Computed values

ZrFeSi (P4/nmm) by r²SCAN+rVV10 => formation enthalpy -0.63 eV per atom
GdYO₄ (C2/m), C2/m ordered phase, 64% dissimilar pairs by MACE-MPA-0 (machine-learned potential) => formation enthalpy -3.09 eV per atom
Ta₂GaSi (P6₃/mmc) by DFT-r2SCAN => formation enthalpy -0.06 eV per atom
ordered SnCd₂Se₁.₅Te₁.₅ (Cm) by DFT-r2SCAN => formation enthalpy -0.43 eV per atom
NiCu₄Ag₄ (I4/mmm) by DFT-HSE06 => formation enthalpy 0.14 eV per atom
ZnPbH₆ (R3̄m) by DFT-PBEsol => formation enthalpy 0.49 eV per atom
α-UO3 (P-3m1) by SevenNet-0 (machine-learned potential) => formation enthalpy -3.02 eV per atom; vs measured: UO3 (γ): formation enthalpy -1223.8 kJ/mol, or -3.171 eV/atom (298.15 K)
MgRhCo2C (P4/mmm) by mBEEF (remark: doubtful: it includes the strain energy of another functional's geometry) => formation enthalpy -0.14 eV per atom
Li2ZnSiS4 (I-4) by DFT (LDA) (remark: doubtful: it includes the strain energy of another functional's geometry) => formation enthalpy -1.12 eV per atom
Rh₃Pt₅ (I4̄m2) by RPA@r²SCAN => formation enthalpy -0.03 eV per atom
Ga2Al2P3Sb (R3m) by PET-MAD-S 1.6 (machine-learned potential) => formation enthalpy -0.45 eV per atom
Cu₃Ag₃Sn₂Sb₂ (Pm) by optB88-vdW (remark: doubtful: it includes the strain energy of another functional's geometry) => formation enthalpy 0.10 eV per atom